formula  space group  system  functional  remark  result
ε-Ni₃N  -  Mg_Ni, 1 in 18  PBEsol  -  average DOS within approximately ±0.4 eV of the Fermi level 0.593 states/eV per atom
Mn₂CoPd₈  C2/m, No. 12  -  r2SCAN  -  magnetization M 1.13 μB/atom
CuIn₂Sb₂(001)  P2₁/c, No. 14  11.2 Å film  HISS+SOC  doubtful: it includes the strain energy of another functional's geometry  surface energy γ 0.36 J m⁻²
CoNi₂Zn(100)  I4/mmm, No. 139  7.1 Å film  SOGGA  doubtful: it includes the strain energy of another functional's geometry  surface energy γ 2.40 J m⁻²